First-principles data

compound  symmetry  functional  theoretical band gap [eV]
NaClF6  C2/m  PBE0  5.47